At the G₀W₀@HSE06 level, KTlTeCl6 (space group P312) (start: HSE06) shows a least direct gap by G0W0 from HSE06 of 4.67 eV and an excess of the least direct gap over the band gap by G0W0 from HSE06 of 0.51 eV.

According to DFT (r2SCAN), Ba3CoO4 (space group R-3c) has a volume of 18.6 Å³ per atom.